Calculated properties

rock-salt PbPo by r2SCAN+rVV10 → lattice contribution to the thermal conductivity at 300 K, maximized over direction (Boltzmann equation, r2SCAN functional) 1.77 W/m-K, relative increase in κph at T = 300 K with all elements monoisotopic (r²SCAN including dispersion forces) 0.02 %
CdGa4As4S (R3m) by DFT-r2SCAN → lattice contribution to the thermal conductivity at 300 K, maximized over direction (Boltzmann equation, r2SCAN functional) 19.40 W/m-K
cubic Cu3TaTe4 (#215), temperature: 300 by DFT-r2SCAN → lattice contribution to the thermal conductivity at 300 K, maximized over direction (Boltzmann equation, r2SCAN functional) 4.43 W/m-K, lattice contribution to the thermal conductivity at 300 K (directional average, single isotope per element, r2SCAN + BTE) 4.48 W/m-K, proportion of the scattering of heat-conducting phonons due to four-phonon processes at 300 K with the r²SCAN meta-GGA 8.2 %, MFP below which phonons contribute 50% of κ_lat at 300 K (r²SCAN, BTE) 70.3 nm, κph,a (300 K, r2SCAN BTE) 4.43 W/m-K, b-axis κl at T = 300 K obtained by solving the BTE with the r²SCAN functional 4.43 W/m-K
SrZnAsF (P4/nmm) by DFT-r2SCAN → lattice contribution to the thermal conductivity at 300 K, maximized over direction (Boltzmann equation, r2SCAN functional) 4.86 W/m-K
CdZn3Se4 (P-43m) by DFT-r2SCAN → lattice contribution to the thermal conductivity at 300 K, maximized over direction (Boltzmann equation, r2SCAN functional) 8.30 W/m-K, lattice thermal conductivity enhancement on isotopic purification at 300 K (r2SCAN) 2.68 %
tetragonal AgGaSnSe4 (#82) by DFT-r2SCAN → lattice contribution to the thermal conductivity at 300 K, maximized over direction (Boltzmann equation, r2SCAN functional) 2.25 W/m-K
tetragonal BaTe2 (#140) by DFT-r2SCAN → lattice contribution to the thermal conductivity at 300 K, maximized over direction (Boltzmann equation, r2SCAN functional) 1.43 W/m-K
tetragonal Ag2AlBSe4 (#82) by DFT-r2SCAN → lattice contribution to the thermal conductivity at 300 K, maximized over direction (Boltzmann equation, r2SCAN functional) 0.79 W/m-K
rhombohedral NaScTe2 (#166) by DFT-r2SCAN → lattice contribution to the thermal conductivity at 300 K, maximized over direction (Boltzmann equation, r2SCAN functional) 3.32 W/m-K
Cu2Ga2SeS3 (C2) by DFT-r2SCAN → lattice contribution to the thermal conductivity at 300 K, maximized over direction (Boltzmann equation, r2SCAN functional) 10.15 W/m-K
tetragonal MgInGaTe4 (#82), temperature: 300 by DFT-r2SCAN → lattice contribution to the thermal conductivity at 300 K, maximized over direction (Boltzmann equation, r2SCAN functional) 5.61 W/m-K, lattice contribution to the thermal conductivity at 300 K (directional average, single isotope per element, r2SCAN + BTE) 4.88 W/m-K, four-phonon contribution to the total scattering rate of heat-carrying phonons at 300 K (BTE, r2SCAN) 9.0 %, MFP below which phonons contribute 50% of κ_lat at 300 K (r²SCAN, BTE) 72.9 nm, κph,a (300 K, r2SCAN BTE) 5.61 W/m-K, b-axis κl at T = 300 K obtained by solving the BTE with the r²SCAN functional 5.61 W/m-K
Mg2HgTe3 (Cc) by r2SCAN+rVV10 → lattice contribution to the thermal conductivity at 300 K, maximized over direction (Boltzmann equation, r2SCAN functional) 1.29 W/m-K
calcite-type InBO3 by DFT-r2SCAN → lattice contribution to the thermal conductivity at 300 K, maximized over direction (Boltzmann equation, r2SCAN functional) 16.68 W/m-K
rhombohedral MgCN2 (#166) by DFT-r2SCAN → lattice contribution to the thermal conductivity at 300 K, maximized over direction (Boltzmann equation, r2SCAN functional) 26.77 W/m-K
tetragonal LaOI (#129) by r2SCAN+rVV10 → lattice contribution to the thermal conductivity at 300 K, maximized over direction (Boltzmann equation, r2SCAN functional) 8.46 W/m-K
Mg4ZnSe5 (R3m) by DFT-r2SCAN → lattice contribution to the thermal conductivity at 300 K, maximized over direction (Boltzmann equation, r2SCAN functional) 15.54 W/m-K